Computed values

Crystal	Space group	System	Functional	Result
KCuO2	Cmcm	-	r2SCAN	mean voltage with Li down to 1.5 V 2.13 V; capacity for Li down to 1.5 V 531 mAh/g; change of volume with Li down to 1.5 V 15 %; share of the capacity that fully reducing Cu could supply 100 %
BiScO$_4$	#13	-	r2SCAN	mean voltage with Li down to 1.5 V 2.39 V; capacity for Li down to 1.5 V 421 mAh/g; change of volume with Li down to 1.5 V 65 %; share of the capacity that fully reducing Bi could supply 100 %
zinc hexafluorostannate	#148	metal: Li, role: cathode	r2SCAN+rVV10	mean voltage with Li down to 1.5 V 2.77 V; capacity for Li down to 1.5 V 539 mAh/g; change of volume with Li down to 1.5 V 41 %
RbCuO	I4/mmm	-	r2SCAN	mean voltage with Li down to 1.5 V 1.61 V; capacity for Li down to 1.5 V 108 mAh/g; change of volume with Li down to 1.5 V -4 %; share of the capacity that fully reducing Cu could supply 100 %
BiZrO$_4$	#2	-	r2SCAN	mean voltage with Li down to 1.5 V 2.32 V; capacity for Li down to 1.5 V 294 mAh/g; change of volume with Li down to 1.5 V 58 %; share of the capacity that fully reducing Bi could supply 100 %
iron(II) titanate	#9	-	r2SCAN+U	mean voltage with Li down to 1.5 V 2.15 V; capacity for Li down to 1.5 V 353 mAh/g; change of volume with Li down to 1.5 V 23 %; share of the capacity that fully reducing Fe could supply 100 %